Within HSE06, the (110) facet of zirconium lead oxide (ZrPbO₄) (space group I4₁/a) (5.5 Å film) is found to have a calculated band gap E_g of 2.06 eV. Within PBEsol, intermetallic Ti₆CuGa₂ (space group P6̄2m) is found to have a bulk elastic modulus of 133 GPa. LaPtSbO6 (space group P312) was studied in r2SCAN+rVV10 (remark: doubtful: it includes the strain energy of another functional's geometry), where its ΔH_f equals -2.00 eV/atom. Within PBEsol+DMFT, potassium cobalt copper phosphide (K₈CoCuP₄) (space group P2/m) is found to have a maximum PM-phase persistent d-shell moment of 1.874 Bohr magnetons and a highest instantaneous on-site magnetic moment of the d electrons of 1.992 Bohr magnetons.